Q: What does r²SCAN give for a Zn atom (neighbours O at 1.89, 1.99, 2.03 and 2.12 Å; nearest metal Ga at 2.61 Å; 2.71 Å from the defect) at interstitial H (charge 0; as H on metal; nearest metals Zn at 1.7 Å, In at 2.4 Å, Zn at 2.7 Å, Zn at 3.0 Å and Zn at 3.8 Å) in InGaZnO₄ (amorphous, low density, 5.53 g/cm³) (remark: a learned potential made the glass; the structure isn't a minimum in HSE06; the isotropic part lacks core polarization; this form is never the stable one in HSE06)?
A: The A_iso(⁶⁷Zn) is -10.2 MHz, the smallest-magnitude principal value of the ⁶⁷Zn hyperfine tensor is -9.4 MHz, the zinc-67 principal hyperfine parameter A of intermediate magnitude is -10.2 MHz and the principal value of A(⁶⁷Zn) with the largest magnitude is -10.8 MHz.